Simulation summary

Q: What does PBEsol on HSE06 geometries give for the model's 6 Zr atoms bonded to seven O in the amorphous Hf0.5Zr0.5O2 in a stack of Hf0.5Zr0.5O2/SiO2 on Si(001) (remark: atoms' shifts narrowly missed their lab check; one small model of the interface)?
A: The mean initial-state Zr 3d binding energy shift relative to the average in the amorphous Hf0.5Zr0.5O2 interior is -0.03 eV, the minimum initial-state ΔBE(Zr 3d) vs. mean line in the a-Hf0.5Zr0.5O2 interior is -0.32 eV and the maximum initial-state Zr 3d binding energy minus the corresponding average inside the amorphous Hf0.5Zr0.5O2 is 0.32 eV.

Task: estimate the PBEsol on HSE06 geometries result for the model's 24 Zr atoms bonded to seven O in the orthorhombic Hf0.5Zr0.5O2 in a stack of orthorhombic Hf0.5Zr0.5O2(100) on amorphous Al2O3 (remark: atoms' shifts narrowly missed their lab check; one small model of the interface; the alloy is an ordered stand-in).
Answer: mean initial-state Zr 3d binding-energy shift (relative to the mean line inside the orthorhombic Hf0.5Zr0.5O2) -0.05 eV, lowest initial-state Zr 3d binding-energy shift (relative to the mean line inside the orthorhombic Hf0.5Zr0.5O2) -0.55 eV and highest initial-state Zr 3d binding-energy shift (relative to the mean line inside the orthorhombic Hf0.5Zr0.5O2) 0.26 eV

Task: estimate the PBEsol on r2SCAN geometries result for the model's 8 Zr atoms bonded to five O and one N in the amorphous ZrO2 in a stack of amorphous ZrO2 between TiN(001) electrodes (remark: atoms' shifts narrowly missed their lab check; one small model of the interface; the stack has a lower, rebuilt form; the shift's zero is unsure by a few tenths of an eV).
Answer: avg. initial-state Zr 3d BE shift vs. the mean BE in a-ZrO2, 3–5.5 Å from the metal -0.28 eV, lower end of the range of initial-state Zr 3d XPS shifts relative to the mean line 3 to 5.5 Å away from the metal in amorphous ZrO2 -0.64 eV and highest initial-state Zr 3d chemical shift referenced to the mean peak position in amorphous ZrO2 between 3 and 5.5 Å from the metal 0.02 eV

Q: What does PBEsol on r2SCAN geometries give for the model's 4 Zr atoms bonded to six O and one Pt in the amorphous ZrO2 in a stack of amorphous ZrO2 between Pt(111) electrodes (remark: atoms' shifts narrowly missed their lab check; one small model of the interface; the shift's zero is unsure by a few tenths of an eV)?
A: The avg. initial-state Zr 3d BE shift vs. the mean BE in a-ZrO2, 3–5.5 Å from the metal is 0.07 eV, the lower end of the range of initial-state Zr 3d XPS shifts relative to the mean line 3 to 5.5 Å away from the metal in amorphous ZrO2 is -0.23 eV and the highest initial-state Zr 3d chemical shift referenced to the mean peak position in amorphous ZrO2 between 3 and 5.5 Å from the metal is 0.52 eV.

Task: estimate the PBEsol on r2SCAN geometries result for the model's 2 Zr atoms bonded to eight O in the orthorhombic Hf0.5Zr0.5O2 in a stack of orthorhombic Hf0.5Zr0.5O2 thin film between (111)-oriented TiN electrodes (remark: atoms' shifts narrowly missed their lab check; one small model of the interface; the stack's own moments are left out; the shift's zero is unsure by a few tenths of an eV).
Answer: mean initial-state Zr 3d binding-energy shift (relative to the mean line 3 to 5.5 Å from the metal in the orthorhombic Hf0.5Zr0.5O2) 0.02 eV, lowest initial-state Zr 3d binding-energy shift (relative to the mean line 3 to 5.5 Å from the metal in the orthorhombic Hf0.5Zr0.5O2) 0.00 eV and highest initial-state Zr 3d binding-energy shift (relative to the mean line 3 to 5.5 Å from the metal in the orthorhombic Hf0.5Zr0.5O2) 0.03 eV

Task: estimate the PBEsol on r2SCAN geometries result for the model's 2 Zr atoms bonded to five O and one W in the orthorhombic Hf0.5Zr0.5O2 in a stack of orthorhombic Hf0.5Zr0.5O2 between W(001) electrodes (remark: atoms' shifts narrowly missed their lab check; one small model of the interface; the shift's zero is unsure by a few tenths of an eV).
Answer: mean initial-state Zr 3d binding-energy shift (relative to the mean line 3 to 5.5 Å from the metal in the orthorhombic Hf0.5Zr0.5O2) -0.47 eV, lowest initial-state Zr 3d binding-energy shift (relative to the mean line 3 to 5.5 Å from the metal in the orthorhombic Hf0.5Zr0.5O2) -0.70 eV and highest initial-state Zr 3d binding-energy shift (relative to the mean line 3 to 5.5 Å from the metal in the orthorhombic Hf0.5Zr0.5O2) -0.24 eV